wurtzite AlN, N-Ge pair (N_i–Ge_Al), charge +1, spin 1/2, about Cs symmetry, nucleus: Al with 5 N at 1.91 to 2.22 Å, 3.22 Å from the atom with the most spin
functional: r²SCAN on HSE06 geometries
quadrupole coupling eQVzz/h of ²⁷Al: -4.91 MHz
net spin on the atom (in its Voronoi cell): -0.004 electrons

α-Al2O3 (space group R-3c), La-C pair (La_Al–C_Al), charge -2, spin 1/2, about C1 symmetry, nucleus: Al with 3 O at 1.80 to 1.88 Å and 1 C at 2.11 Å, 2.11 Å from the atom with the most spin
functional: DD-PBE0 on HSE06 geometries
quadrupole coupling eQVzz/h of ²⁷Al: 5.82 MHz
net spin on the atom (in its Voronoi cell): 0.016 electrons